DFT results

At the DFT-PBEsol level, neutral zinc on the mercury site in Fe2ZnHgSb4 (P-3m1, No. 164) (48 atoms per supercell, pure elements as reference) shows a ΔE_f of -0.1 eV.
According to DFT-r2SCAN, indium at the silicon position in Heusler Co2MnSi (Fm-3m, No. 225) (sublattice concentration 1/8) (remark: doubtful: the average over energy may be far from the value at the Fermi level itself, and can even change the other way) has a spin polarisation near the Fermi level of 81.45 %.
At the PET-OMAD-S+D3(BJ) (machine-learned potential) level, YBi2SbS6 (Cm, No. 8) (remark: without LO-TO splitting) shows a highest-frequency Γ mode without LO–TO splitting of 288 cm-1.
At the r²SCAN+rVV10 level, WMoO6 (Pmn2_1, No. 31) shows a CBM effective mass of 0.78 m_e.